Pt2AgCuAl4 (Pmm2) by PET-OMat-S (machine-learned potential) -> atomic volume 15.2 Å³/atom
SrSn2O3 (Cmcm) by r2SCAN -> atomic volume 18.9 Å³/atom
HgZnSSe (P2221) by PBEsol -> atomic volume 23.7 Å³/atom
Yb5Si3 (P63/mcm) by PBEsol -> atomic volume 24.0 Å³/atom
BaAs2Te2Se6 (P-1) by HSE06 -> atomic volume 32.0 Å³/atom
Ag5Sn (Cmmm) by PBEsol -> atomic volume 17.6 Å³/atom
Ag2Cu7 (I4/mmm) by SevenNet-0 (machine-learned potential) -> atomic volume 13.2 Å³/atom
Ti2Te (C2/m) by PET-OMat-S (machine-learned potential) -> atomic volume 20.7 Å³/atom